polar orthorhombic (Pca21) HfO2, coherent with the (101) plane of the polar phase at -2% biaxial strain, in its own most stable orientation by r2SCAN (remark: not checked against measurements) → ΔE vs. polar Pca21 film 0.0 meV per formula unit
amorphous InGaZnO4, O atom (bonded to 2 In and 2 Ga; 3.88 Å from the defect) at interstitial H (charge -1; as H on metal; nearest metals In at 1.8 Å, Zn at 2.0 Å, Ga at 2.9 Å, Ga at 3.0 Å and Ga at 3.2 Å) by r2SCAN (remark: such values missed their lab check; a learned potential made the glass; usually not the lowest form at this charge; includes a lasting rearrangement of the glass) → electric quadrupole coupling constant C_Q of the O-17 nucleus 2.40 MHz, EFG asymmetry parameter η 0.49
a shorted capacitor of polar (Pca21) HfO2 (001) between V-ended VN(111) electrodes, 8 cation planes thick, rock-salt VN strained to fit the film, abrupt single-domain model, polarization counted from cubic fluorite, at the interface that the polarization points toward by r²SCAN+rVV10 (remark: not checked against measurements) → film–electrode spacing, measured from the outermost cations to the first electrode plane 2.48 Å, interface-plane rumpling on the electrode side 0.30 Å, areal Bader charge density of the nearer half of the electrode 1.63 e/nm², mean QTAIM charge of the outermost O atoms in the film -1.32 e, maximum protrusion of film oxygen beyond the film's outermost cations 0.97 Å
gaseous InCpCl2, name: dichloro(cyclopentadienyl)indium by ωB97X-D3(BJ) → shortest center-to-ligand In-C distance 2.286 Å, longest centre–ligand distance r_max(In–C) 3.207 Å, shortest center-to-ligand In-Cl distance 2.295 Å, longest centre–ligand distance r_max(In–Cl) 2.316 Å, angle Cl-In-Cl 117 °, narrowest Cl-In-Cp angle 102 °
gas-phase electron-impact ion-pair formation As2H4 + e⁻ → AsH2⁺ + AsH2⁻ + e⁻, parent molecule: diarsane by ωB97M-V//ωB97X-D3(BJ) (remark: not checked against measurements) → 0 K thermochemical threshold energy 10.09 eV
reaction Ru(Me-amd)(CO)* → Ru(Me-amd)* + CO* on Ru(0001), Me-amd: N,N'-dimethylacetamidinate by r²SCAN+rVV10//rev-vdW-DF2 (remark: this method puts whole depositions too far uphill) → ΔrE for separately adsorbed species 0.23 eV
Ru-site Mo in amorphous Ru37Ta37N26, unweighted average over sites by r2SCAN (remark: a learned potential made the glass) → net Bader charge of Mo 0.38 e, Bader region volume of the Mo atom 15.2 Å^3, local magnetic moment of Mo 0.0 Bohr magnetons, dNN of Mo 2.27 Å
a-Si:H with 10 at.% H (H12Si108 model), reaction Si-Si + H2O → Si-OH + H-Si of one molecule with one Si-Si bond, for one 2.37 Å bond taken as typical, between an attacked Si with 4 Si nearest neighbours and a leaving Si with 4, at 90°, 96° and 116° to the bond by rev-vdW-DF2 on r²SCAN+rVV10 geometries (remark: barely checked against measurements; a learned potential made the glass; some cells of the glass have a lower form; probably about 0.2 eV too low, to judge by coupled cluster on molecules; the highest of 2 saddles; a higher saddle may lie on the way) → ETS (vs. free gas + empty glass) 2.51 eV
bond scission of adsorbed SiI2N(CH3)2 that gives N(CH3)2* and SiI2* on Si-terminated MoSi2(112) with the tetragonal crystal structure by optB88-vdW//rev-vdW-DF2 (remark: not checked against measurements; a pose with a barely broken bond is lower) → ΔrE for separately adsorbed species 0.03 eV
amorphous Al2O3 with a surface OH density of 7.2 nm⁻², I atom (no bond to the surface; accepting 3 H bonds from O) of reacted SiI4 (split into I3Si (on O) and I (with no bond to the surface)), adsorption density 0.90 nm⁻² by HSE06 ΔSCF on r²SCAN+rVV10 geometries (remark: its lab check passed, but had no case like this; one small patch, and a learned potential made the glass; the surface is metastable, as it has a lower form; other products may be lower) → iodine 3d5/2 ionisation energy referred to the adsorbate-free surface's vacuum level after calibration against a single measured line 623.59 eV
gaseous Hf(OMe)4(OH2), name: aquatetramethoxohafnium by binary-encounter-Bethe (BEB) theory on Hartree-Fock orbitals with an ωB97M-V threshold (remark: not checked against measurements; Hartree-Fock's electronic state may differ from DFT's) → total ionisation cross section σ_ion for 70 eV electrons 23.1 Å², total ionisation cross section σ_ion for 100 eV electrons 23.2 Å², total ionisation cross section σ_ion for 200 eV electrons 19.4 Å², total ionisation cross section σ_ion for 500 eV electrons 11.8 Å², total ionisation cross section σ_ion for 1000 eV electrons 7.28 Å²
scission of surface-bound CCHCH2CCCHCHC into surface-bound CHCCCH2CHC and CHC on Rh(211) by rev-vdW-DF2 (remark: not checked against measurements) → ΔrE for separately adsorbed species -0.33 eV
Co (P63/mmc), free-standing 0.79 nm thick (0001) film, 4 atomic layers by RPBE on rescaled PBEsol geometries (remark: a lower magnetic state may have been missed) → maximum atomic magnetic moment 1.76 Bohr magnetons, algebraically smallest magnetic moment on any atom (largest moment defined as positive) 1.71 Bohr magnetons, sum of local magnetic moments per 4-atom cell 6.94 Bohr magnetons
rutile MgF2 (P42/mnm, #136), nitrogen dopant on a fluorine site (N_F) by HSE06 (remark: the host's gap may be too narrow) → acceptor ionization energy (0/1−) 6.20 eV, charge-state transition level (0/1−) under the CBM 3.26 eV, charge-state transition level (1−/2−) referenced to the VBM 8.30 eV, charge-state transition level (1−/2−) under the CBM 1.17 eV
wurtzite AlN (P63mc), P on Al's site by r²SCAN with HSE06 band edges → highest stable defect charge state 2 e, minimum stable charge q_min -2 e
scission of surface-bound CHCHCH into surface-bound C2H2 and CH on Mo(110) by rev-vdW-DF2 (remark: this method missed its lab check) → energy barrier for the surface reaction from the adsorbed initial state 0.17 eV